DFT results

Within r2SCAN, Mg5IrAu2 in Pbam, No. 55 is found to have an absorption cross section per unit volume of a small sphere in water from 400 to 700 nm of 15 μm²/μm³ and an absorption cross section per unit volume of a small sphere in water from 700 to 1350 nm of 3.3 μm²/μm³.
Ba2Au4InBi3 in P-4m2, No. 115 was studied in r²SCAN+rVV10, where its absorption cross section per unit volume of a small sphere in water from 400 to 700 nm equals 18 μm²/μm³ and its absorption cross section per unit volume of a small sphere in water from 700 to 1350 nm equals 6.7 μm²/μm³.
Within r2SCAN, ZrTi3Sb2As2 in P3m1, No. 156 is found to have an absorption cross section per unit volume of a small sphere in water from 400 to 700 nm of 13 μm²/μm³ and an absorption cross section per unit volume of a small sphere in water from 700 to 1350 nm of 5.6 μm²/μm³.
Within r2SCAN, CuAl in Cm, No. 8 is found to have an absorption cross section per unit volume of a small sphere in water from 400 to 700 nm of 8.0 μm²/μm³ and an absorption cross section per unit volume of a small sphere in water from 700 to 1350 nm of 2.7 μm²/μm³.